When RbMnCl3·2H2O [P-1] is calculated with r2SCAN+U shifted to the HSE06 gap, the long-wavelength refractive index is 1.63, the clamped-ion dielectric permittivity ε(∞) is 2.67, the real refractive index (589 nm) is 1.65, the birefringence Δn at long wavelengths is 0.067, the refractive-index anisotropy at 589 nm is 0.071 and the Abbe's number is 48.
When TlH₂PO₄ [P2₁/c] is calculated with r2SCAN meta-GGA, the thallium 6s occupation number per atom is 1.9, the DOS-weighted average of E − E_VBM over occupied Tl 6s states is -2.08 eV, the thallium 6p occupation number per atom is 0.4, the DOS-weighted average of E − E_VBM over occupied Tl 6p states is -2.83 eV, the hydrogen 1s occupation number per atom is 0.4 and the DOS-weighted average of E − E_VBM over occupied H 1s states is -7.79 eV.
We ran r2SCAN meta-GGA on Ti₄VRu₅ [P4/mmm] and found that its average net Bader charge per Ti atom is 1.45 e, its average net Bader charge per V atom is 1.10 e and its average net Bader charge per Ru atom is -1.38 e.
We ran r2SCAN meta-GGA on HfZrAs [P-62m] and found that its arsenic 4p occupation number per atom is 3.7 and its centroid of the occupied As 4p PDOS (E_F = 0) is -4.71 eV.
We ran r2SCAN meta-GGA on In₅Se [C2/m] and found that its indium 5s occupation number per atom is 1.3, its centroid of the occupied In 5s PDOS (E_F = 0) is -4.93 eV, its indium 5p occupation number per atom is 1.7, its centroid of the occupied In 5p PDOS (E_F = 0) is -3.45 eV, its selenium 4p occupation number per atom is 4.4 and its centroid of the occupied Se 4p PDOS (E_F = 0) is -3.68 eV.
We ran r2SCAN+SOC on HgHfS2 [R3m] and found that its E_g (r2SCAN+SOC) is 0.30 eV.
We ran r2SCAN meta-GGA on Zr₃AuC [Cmcm] and found that its worst-axis ρ_0λ is 28.5 ×10⁻¹⁶ Ω m².
We ran r2SCAN meta-GGA on MnRh₂S₄ [Fd-3m] and found that its conduction-band effective mass is 0.53 m₀.
We ran r2SCAN+SOC on LiRhCl₄ [P2/m] and found that its spin splitting ΔE_VB is 0.00 meV, its VB spin-splitting coefficient α is 0.00 eV Å, its CB spin splitting is 0.00 meV and its spin-splitting parameter α of the conduction band is 0.00 eV Å.
We ran r2SCAN meta-GGA on ScRuSb [Pnma] and found that its D(E_F) with spin-orbit interaction is 0.20 per eV per atom.
When Sr₂ZnNbO₆ [R-3] is calculated with r2SCAN meta-GGA, the average volume per atom is 13 A^3/atom.
When BaSeCl [Immm] is calculated with r2SCAN+rVV10, the VB1–VB2 splitting is 0.00 eV.